- amorphous Al2O3 with 7.2 OH per nm², reaction O-H* + Mo(NtBu)2(NMe2)2 → O-Mo(NtBu)2(NMe2)* + HNMe2 (Mo(NtBu)2(NMe2)2 = bis(tert-butylimido)bis(dimethylamido)molybdenum) at a full inhibitor layer of acetylacetone (enol) (bound by Hacac + OH* → C5H7O2* + H2O; 3.6 per nm²), 1.11 nm² cell: r²SCAN+rVV10 (remark: a surface atom is drawn up, over an unknown barrier; an unconfirmed saddle; one patch of a glass that a learned potential made; the slab has a lower form) Bader charge of the reacting O atom at the transition state -1.46 e, Bader charge of the reacting H atom at the transition state 0.56 e, Bader charge of the reacting Mo atom at the transition state 2.30 e, Bader charge of the reacting N atom at the transition state -1.18 e
- amorphous HfO2 film surface with an areal OH density of 6.7/nm², reaction O-H* + MoCl5 → O-MoCl4* + HCl at a full inhibitor layer of aniline (bound by aniline + OH* → C6H6N* + H2O; 4.2 per nm²), cell footprint 1.19 nm²: r²SCAN+rVV10 (remark: one patch of a glass that a learned potential made) Bader charge of the reacting O atom at the transition state -1.21 e, Bader charge of the reacting H atom at the transition state 0.41 e, Bader charge of the reacting Mo atom at the transition state 1.96 e, Bader charge of the reacting Cl atom at the transition state -0.41 e
- amorphous SiO2 film surface with an areal OH density of 4.1/nm², reaction O-H* + HfI4 → O-HfI3* + HI at a full inhibitor layer of butylphosphonic acid (bound by BuPO3H2 + OH* → PC4H10O3* + H2O; 3.4 per nm²), less one molecule per cell,, cell footprint 1.45 nm²: r²SCAN+rVV10 (remark: an unconfirmed saddle; one patch of a glass that a learned potential made; the slab has a lower form) Bader charge of the reacting O atom at the transition state -1.51 e, Bader charge of the reacting H atom at the transition state 0.16 e, Bader charge of the reacting Hf atom at the transition state 2.36 e, Bader charge of the reacting I atom at the transition state -0.10 e
- hydroxylated m-ZrO2(-111) with 4.5 bridging OH/nm², reaction Ru(tmm)(CO)3 → Ru(tmm)(CO)2* + CO (Ru(tmm)(CO)3 = tricarbonyl(trimethylenemethane)ruthenium) at a full inhibitor layer of acetylacetone (enol) (bound by Hacac + OH* → C5H7O2* + H2O; 3.0 per nm²), less one molecule per cell,, cell footprint 1.33 nm²: r²SCAN+rVV10 (remark: a spectator ligand has slipped on or left its metal; the reference layer relaxed to a lower form) Bader charge of the reacting O atom at the transition state -1.28 e, Bader charge of the reacting Ru atom at the transition state 0.98 e, Bader charge of the reacting C atom at the transition state 1.14 e